Simulation summary

Formula, System, Theory, Remark, Result
gaseous SiMe2(OEt)2, name: diethoxydimethylsilane, ωB97M-V//ωB97X-D3(BJ), not checked against measurements, vertical ionisation energy (VIE) 9.90 eV; adiabatic ionization potential 9.15 eV
gaseous P(NH2), name: amidophosphorus, B2GP-PLYP-D3(BJ)//ωB97X-D3(BJ), not checked against measurements; a ground state's spin is unsure, vertical ionisation energy (VIE) 7.70 eV; adiabatic ionization potential 7.45 eV; vertical first electron affinity 0.44 eV; electron affinity E(optimized neutral) − E(optimized anion) 0.49 eV
gaseous SiH(NMe2)2, name: bis(dimethylamido)hydridosilicon, B2GP-PLYP-D3(BJ)//ωB97X-D3(BJ), not checked against measurements, vertical ionisation energy (VIE) 6.60 eV; adiabatic ionization potential 5.33 eV; vertical first electron affinity 0.15 eV; electron affinity E(optimized neutral) − E(optimized anion) 0.92 eV; vertical detachment energy of the anion 1.84 eV
gaseous Ni(CO)2, name: dicarbonylnickel, ωB97M-V//ωB97X-D3(BJ), "not checked against measurements; unsure, as CCSD(T) disagrees; the double hybrid and the other functionals disagree", vertical ionisation energy (VIE) 7.71 eV
gaseous SbMe, name: methylantimony, CCSD(T)//ωB97X-D3(BJ), not checked against measurements, vertical ionisation energy (VIE) 8.01 eV; adiabatic ionization potential 7.96 eV; vertical first electron affinity 0.92 eV; electron affinity E(optimized neutral) − E(optimized anion) 1.00 eV; vertical detachment energy of the anion 0.96 eV
gaseous Ir(hfac)(C2H4)2, name: bis(ethylene)(hexafluoroacetylacetonato)iridium, PBE0-D3(BJ)//ωB97X-D3(BJ), not checked against measurements, vertical ionisation energy (VIE) 7.83 eV; adiabatic ionization potential 7.66 eV; vertical first electron affinity 1.47 eV; electron affinity E(optimized neutral) − E(optimized anion) 1.91 eV; vertical detachment energy of the anion 2.22 eV
gaseous HfOCl, name: chlorooxohafnium, PBE0-D3(BJ)//ωB97X-D3(BJ), not checked against measurements, vertical ionisation energy (VIE) 7.85 eV; adiabatic ionization potential 7.71 eV; vertical first electron affinity 1.76 eV; electron affinity E(optimized neutral) − E(optimized anion) 1.79 eV; vertical detachment energy of the anion 1.91 eV
gaseous MoCl3Br, name: bromotrichloromolybdenum, PBE0-D3(BJ)//ωB97X-D3(BJ), not checked against measurements, vertical ionisation energy (VIE) 8.83 eV; adiabatic ionization potential 8.68 eV; vertical first electron affinity 2.00 eV; electron affinity E(optimized neutral) − E(optimized anion) 2.72 eV; vertical detachment energy of the anion 3.43 eV
gaseous S(OH)(OEt), name: ethoxo(hydroxo)sulfur, ωB97M-V//ωB97X-D3(BJ), not checked against measurements, vertical ionisation energy (VIE) 8.89 eV; adiabatic ionization potential 8.26 eV; adiabatic electron affinity (AEA) for forming the rearranged anion 1.15 eV; vertical detachment energy of the isomerized anion 2.17 eV
gaseous RuF(CO)2, name: dicarbonylfluororuthenium, CCSD(T)//ωB97X-D3(BJ), not checked against measurements, vertical ionisation energy (VIE) 9.92 eV; vertical first electron affinity 2.53 eV; electron affinity E(optimized neutral) − E(optimized anion) 2.77 eV; vertical detachment energy of the anion 2.91 eV
gaseous Ni(CO)3(PMe3), name: tricarbonyl(trimethylphosphine)nickel, PBE0-D3(BJ)//ωB97X-D3(BJ), not checked against measurements; the double hybrid and the other functionals disagree, vertical ionisation energy (VIE) 7.43 eV; adiabatic ionization potential 6.98 eV
gaseous PMe3, name: trimethylphosphine, ωB97M-V//ωB97X-D3(BJ), -, vertical ionisation energy (VIE) 8.52 eV
gaseous SiH2Me2, name: dimethylsilane, r2SCAN-D4//ωB97X-D3(BJ), not checked against measurements, vertical ionisation energy (VIE) 10.80 eV; adiabatic ionization potential 9.78 eV
gaseous MoEtCl3, name: trichloro(ethyl)molybdenum, PBE0-D3(BJ)//ωB97X-D3(BJ), not checked against measurements, vertical ionisation energy (VIE) 8.43 eV; adiabatic ionization energy (rearranged cation) 8.10 eV; vertical first electron affinity 1.50 eV; electron affinity E(optimized neutral) − E(optimized anion) 2.21 eV; vertical detachment energy of the anion 2.90 eV
gaseous PO2Cl, name: chlorodioxophosphorus, PBE0-D3(BJ)//ωB97X-D3(BJ), not checked against measurements, vertical ionisation energy (VIE) 12.15 eV; adiabatic ionization potential 11.91 eV; vertical first electron affinity 0.66 eV; electron affinity E(optimized neutral) − E(optimized anion) 2.21 eV; vertical detachment energy of the anion 3.54 eV
gaseous AlMe(SiH3), name: methyl(silyl)aluminium, CCSD(T)//ωB97X-D3(BJ), not checked against measurements, vertical ionisation energy (VIE) 7.04 eV; adiabatic ionization potential 6.21 eV; vertical first electron affinity 0.96 eV; electron affinity E(optimized neutral) − E(optimized anion) 1.42 eV; vertical detachment energy of the anion 1.76 eV
gaseous GeH2(OH)2, name: dihydroxygermane, ωB97M-V//ωB97X-D3(BJ), not checked against measurements, vertical ionisation energy (VIE) 11.36 eV; adiabatic ionization potential 10.57 eV
gaseous SbOCl2, name: dichlorooxoantimony, ωB97M-V//ωB97X-D3(BJ), not checked against measurements, vertical ionisation energy (VIE) 10.68 eV; adiabatic ionization energy (rearranged cation) 9.28 eV; vertical first electron affinity 3.54 eV; electron affinity E(optimized neutral) − E(optimized anion) 4.02 eV; vertical detachment energy of the anion 4.39 eV
gaseous WCl4(OH), name: tetrachloro(hydroxo)tungsten, r2SCAN-D4//ωB97X-D3(BJ), not checked against measurements, vertical ionisation energy (VIE) 8.32 eV; adiabatic ionization potential 8.11 eV; vertical first electron affinity 2.59 eV; electron affinity E(optimized neutral) − E(optimized anion) 2.88 eV; vertical detachment energy of the anion 3.13 eV
gaseous BrF4, name: bromine tetrafluoride, ωB97M-V//ωB97X-D3(BJ), not checked against measurements, vertical ionisation energy (VIE) 12.39 eV; adiabatic ionization potential 10.78 eV; vertical first electron affinity 3.97 eV; electron affinity E(optimized neutral) − E(optimized anion) 5.30 eV; vertical detachment energy of the anion 6.02 eV
gaseous IrCl, name: iridium monochloride, PBE0-D3(BJ)//ωB97X-D3(BJ), "not checked against measurements; not a one-electron transition, so may not be a spectrum's first strong band", vertical ionisation energy (VIE) 9.03 eV
gaseous Zn(NEtMe), name: (ethylmethylamido)zinc, ωB97M-V//ωB97X-D3(BJ), not checked against measurements, vertical ionisation energy (VIE) 7.41 eV; vertical first electron affinity 1.14 eV; electron affinity E(optimized neutral) − E(optimized anion) 1.38 eV; vertical detachment energy of the anion 1.65 eV
gaseous BOBr, name: bromooxoboron, ωB97M-V//ωB97X-D3(BJ), not checked against measurements, vertical ionisation energy (VIE) 12.12 eV; adiabatic ionization potential 12.03 eV; electron affinity E(optimized neutral) − E(optimized anion) 0.38 eV; vertical detachment energy of the anion 2.14 eV
gaseous BMe(OiPr), name: isopropoxo(methyl)boron, CCSD(T)//ωB97X-D3(BJ), not checked against measurements, vertical ionisation energy (VIE) 7.14 eV; adiabatic ionization potential 5.47 eV; electron affinity E(optimized neutral) − E(optimized anion) 0.25 eV; vertical detachment energy of the anion 0.50 eV
gaseous SiCl2I, name: dichloroiodosilyl radical, ωB97M-V//ωB97X-D3(BJ), not checked against measurements, vertical ionisation energy (VIE) 8.58 eV; vertical first electron affinity 2.14 eV; electron affinity E(optimized neutral) − E(optimized anion) 3.17 eV; vertical detachment energy of the anion 3.77 eV
gaseous CF3OCF3, name: bis(trifluoromethyl) ether, r2SCAN-D4//ωB97X-D3(BJ), this method's mean absolute error is over its lab check's limit, vertical ionisation energy (VIE) 13.40 eV
gaseous BiBr, name: bismuth monobromide, CCSD(T)//ωB97X-D3(BJ), not checked against measurements, vertical ionisation energy (VIE) 8.01 eV; adiabatic ionization potential 8.03 eV; vertical first electron affinity 1.48 eV; electron affinity E(optimized neutral) − E(optimized anion) 1.72 eV; vertical detachment energy of the anion 1.70 eV
gaseous CH2=CHCN, name: acrylonitrile, r2SCAN-D4//ωB97X-D3(BJ), this method's mean absolute error is over its lab check's limit, vertical ionisation energy (VIE) 10.71 eV
gaseous TiCl(OEt), name: chloro(ethoxo)titanium, B2GP-PLYP-D3(BJ)//ωB97X-D3(BJ), not checked against measurements, vertical ionisation energy (VIE) 7.29 eV; adiabatic ionization potential 7.02 eV
gaseous ReH2, name: rhenium dihydride, B2GP-PLYP-D3(BJ)//ωB97X-D3(BJ), not checked against measurements; a ground state's spin is unsure; spin-contaminated, vertical ionisation energy (VIE) 8.86 eV
gaseous TaCl3(NEtMe), name: trichloro(ethylmethylamido)tantalum, B2GP-PLYP-D3(BJ)//ωB97X-D3(BJ), not checked against measurements, vertical ionisation energy (VIE) 6.69 eV; adiabatic ionization potential 6.21 eV; vertical first electron affinity 0.46 eV
gaseous FeS2, name: iron disulfide, ωB97M-V//ωB97X-D3(BJ), not checked against measurements; a ground state's spin is unsure; spin-contaminated, vertical ionisation energy (VIE) 9.48 eV; adiabatic ionization energy (rearranged cation) 7.06 eV; vertical first electron affinity 3.01 eV